Computed values

hydroxylated m-ZrO2(-111) slab with 4.5 bridge-bonded OH per nm² of surface, surface Zr atom (bonded to 6 O, and to C of the adsorbate; 1.2 Å below the adsorbate-free surface's top heavy atom) beside intact adsorbed 1,3-dimethylimidazol-2-ylidene, surface concentration Γ = 0.75 nm⁻² by PBEsol ΔSCF on r2SCAN+rVV10 geometries (remark: its lab check passed, but had no case like this; a bond of the surface opens; less sure for a transition metal in a compound) → core-level Zr 3d5/2 binding-energy shift (relative to the substrate's own line) 0.10 eV